fluorine interstitial (F_i) in a-In-Ga-Zn-O with In:Ga:Zn = 4:1:1, site where it relaxes to a fluoride ion in the -1 charge state, F coordinated to Zn (2.00 Å) and Ga (2.04 Å), Fermi level at the CBM, relative to ½F₂ | HISS (remark: a learned potential made the glass; not checked against measurements; one site in one model) | defect formation energy E^f[X^q] for q = -1 -3.26 eV
monoclinic HfO₂ in P2₁/c, #14, Mg_Hf, charge state 0 | DFT (r2SCAN) (remark: such values missed their lab check) | ΔEB(O 1s) relative to the perfect crystal (initial state, mean of 2 atoms 2.0 Å from the defect centre) -0.48 eV | initial-state O 1s BE shift vs. pristine bulk (one atom at 2.1 Å from the defect center, lower-valued of 2 distinct environments there) -0.32 eV | initial-state O 1s core-level shift (CLS, binding-energy scale) from pristine bulk for one atom in the shell 2.1 Å from the defect center, higher in value of the shell's 2 site classes 1.99 eV | initial-state O 1s core-level binding energy shift relative to pristine bulk for an atom 2.3 Å from the defect center (3rd highest value among 3 inequivalent site types at that distance) -0.41 eV | O 1s BE(defective) − BE(pristine), initial state only, single atom, 2nd highest value of 3 kinds of site at 2.3 Å from the defect centre -0.18 eV | initial-state O 1s BE shift vs. pristine bulk (one atom at 2.3 Å from the defect center, highest-valued of 3 distinct environments there) 2.36 eV
SiMe3(NHSiMe3) adsorbed on amorphous SiO2 with 2.1 OSiMe3 and 2.1 OH per nm², coverage 0.69 per nm², intact | RPBE-D3//r2SCAN+rVV10 (remark: not checked against measurements; one small patch, and a learned potential made the glass; the surface is metastable, as it has a lower form) | adsorption energy E_ads (negative = exothermic) -0.76 eV
the second transition state in the aqueous cleavage of the Si-Si bond of Si(OH)-Si across the dimer of a nine-atom cage cut from Si(100) and capped with H (a cluster model of silicon) by HF, 3 further explicit waters, etchant at 1 mol/L, associative path; at this point: Si-Si breaks | B3LYP-D4/C-PCM | distance between the central Si and the leaving Si 3.344 angstrom | imaginary frequency (absolute value) 63 cm-1